DFT results

## Ta2CS2 (tantalum carbosulfide), 2D sheet
rev-vdW-DF2 results
electron work function: 5.7 eV

## GaAl (R-3m, no. 166)
DFT (r2SCAN) results
remark: doubtful
D(E) averaged from about 0.4 eV below to about 0.4 eV above EF: 0.353 states/eV per atom

## NaSbTe2 (R-3m)
DFT (PBEsol) results
enthalpy of formation: -0.4 eV per atom

## MgO (magnesium monoxide), (001)-oriented surface, 17.0 Å film
PBE+D3(BJ) results
remark: doubtful: it includes the strain energy of another functional's geometry
γ_surf: 1.4 J/m^2
lab value: surface energy 1.2 J/m² (rock-salt, (001) face)

## Fe (Fd-3m), (001) surface, 4.4 Å film
DFT (PBE) results
D(E) averaged from about 0.2 eV below to about 0.2 eV above EF: 1.212 states/eV per atom
spin polarization near the Fermi level: -39.01 %
maximum local spin moment: 2.899 μ_B

## In2Ga2AlAs5 (R3m, no. 160), (11-20)-oriented surface, 6.2 Å film
AM05 results
electron affinity (EA): 4.6 eV

## α-lithium metaaluminate (R-3m, no. 166), (11-20)-oriented surface, 8.4 Å film
DFT (PBEsol) results
average nearest-neighbor distance ⟨dNN⟩: 1.876 Å
slab thickness d between the centres of the outermost atoms: 7.030 Å
shortest interatomic distance: 1.764 Å

## GeSe2 (Fdd2), (100) surface, 9.8 Å film
DFT (PBE) results
electron affinity (EA): 4.3 eV

## 2H-copper(I) gallium oxide (P6_3/mmc, no. 194), (10-10)-oriented surface, 7.6 Å film
B3LYP+D4 results
IP: 5.8 eV

## ThWB4 (Cmmm, no. 65), (010)-oriented surface, 4.8 Å film
DFT (PBEsol) results
D(E) averaged from about 0.2 eV below to about 0.2 eV above EF: 0.871 states/eV per atom

## WCr2Si6 (C222, no. 21)
MACE-MPA-0 (machine-learned potential) results
enthalpy of formation: -0.3 eV per atom

## HfTiN2 (P2/m, no. 10), vanadium substituting for Ti (site 2 of 2), 1 in 6
DFT (PBE) results
substitutional energy: 1.5 eV

## low cristobalite (silicon(IV) oxide), neutral Si vacancy (VSi), 24-atom cell
RPBE results
net spin magnetic moment per cell: 4 μ_B
maximum local spin moment: 0.768 μ_B

## W3Ge2Si4 (C2/m)
PET-OMat-S (machine-learned potential) results
bulk modulus: 195 GPa

## Pb3Hf3N8 (Imm2, no. 44), C substituting for N (CN) (site 4 of 4), 1 in 16
DFT (r2SCAN) results
remark: doubtful: it includes the strain energy of another functional's geometry
substitutional energy: 3.7 eV

## MgMnGe, (001)-oriented slab, about 13 Å thick, with Al for the outermost Mg
DFT (PBEsol) results
maximum local spin moment: 2.109 μ_B